compound & space group & method & volume per atom [Å³ per atom] \\
\hline
BaCaZr2O6 & P4/mmm & r2SCAN & 14.4 \\